Simulation summary

tetragonal Ba2TaS2Se2 (I4/mmm) by r2SCAN+SOC (remark: doubtful: it includes the strain energy of another functional's geometry) => ΔHf -1.88 eV per atom
tetragonal RbCaF3 (P4/mbm) by DFT (PBEsol) => ΔHf -3.46 eV per atom